DFT results

NbTi3Si4 (space group Pmmm), neutral Si-on-Ti antisite (site 1 of 3), 32-atom cell by DFT-PBEsol -> average outward breathing displacement of the defect's nearest neighbours 0.019 Å, largest displacement of a host atom 0.235 Å
CdScInO4 (space group R3m), neutral Cd vacancy, 28-atom cell by DFT-PBE -> average outward breathing displacement of the defect's nearest neighbours 0.148 Å, largest displacement of a host atom 0.162 Å